First-principles data

According to DFT (LDA), Ba₂SnTeS₆ [Pmn2₁, #31] (remark: doubtful: it includes the strain energy of another functional's geometry) has an energy of mixing from BaTeS3 and BaSnS3 in the Pnma structure of 21.21 meV/atom. At the DFT-PBEsol level, Ba₄SnTe₃S₁₂ [Pm, #6] (remark: doubtful: the cell and its end members may not have kept one structure) shows an energy of mixing from BaTeS3 and BaSnS3 in the Pnma structure of 19.14 meV/atom.